Computed values

When a Zn atom (bonded to 4 O; 3.16 Å from the defect) at interstitial H (charge -1; as H on metal; nearest metals Zn at 1.6 Å, Zn at 1.6 Å, Zn at 2.8 Å, Zn at 2.9 Å and Zn at 3.2 Å) in amorphous gallium zinc oxide with an atomic Ga:Zn ratio of 1:5 is calculated with DFT-r2SCAN (remark: such values missed their lab check; a learned potential made the glass; usually not the lowest form at this charge; includes a lasting rearrangement of the glass; the sign means little, as η is near 1), the quadrupole coupling C_Q of ⁶⁷Zn is -15.0 MHz and the field-gradient asymmetry η is 0.93.
When a Zn atom (bonded to 4 O; 3.58 Å from the defect) at an O vacancy holding one H (charge +1; as H on metal; the missing O was bonded to 2 In and 2 Zn; nearest metals Zn at 1.9 Å, In at 2.2 Å, In at 2.4 Å, Zn at 2.7 Å and Zn at 3.6 Å) in amorphous indium zinc oxide with an atomic In:Zn ratio of 1:5 is calculated with DFT-r2SCAN (remark: such values missed their lab check; a learned potential made the glass), the quadrupole coupling C_Q of ⁶⁷Zn is 15.4 MHz and the field-gradient asymmetry η is 0.27.